DFT results

## MgZnAl [No. 189]
DFT-HSE06 results
remark: doubtful: it includes the strain energy of another functional's geometry
formation energy from the elements: -0.04 eV per atom

## Sc2GaAl2N5 [No. 166]
PET-MAD-S 1.6 (machine-learned potential) results
formation energy from the elements: -1.47 eV per atom

## Co6Pd [No. 164]
DFT-PBEsol results
formation energy from the elements: 0.06 eV per atom

## InAl2NP2 [No. 44]
DFT-r2SCAN results
formation energy from the elements: -0.67 eV per atom

## InAlPSb [Cc]
DFT (LDA) results
remark: doubtful: it includes the strain energy of another functional's geometry
formation energy from the elements: -0.23 eV per atom

## Ta7Nb5Cr4 [No. 215]
DFT-r2SCAN results
formation energy from the elements: 0.15 eV per atom

## V5Ir [No. 65]
PET-MAD-S 1.6 (machine-learned potential) results
formation energy from the elements: -0.33 eV per atom

## NiRu2Si2 [No. 51]
DFT-PBEsol results
formation energy from the elements: -0.35 eV per atom